{"compound": "Ag4TeO5", "space_group": "I-4m2", "method": "DFT-r2SCAN", "bulk modulus [GPa]": 80}
{"compound": "CuGa2Si2N5", "space_group": "#4", "method": "DFT-r2SCAN", "magnetization M [μB/atom]": 0.00}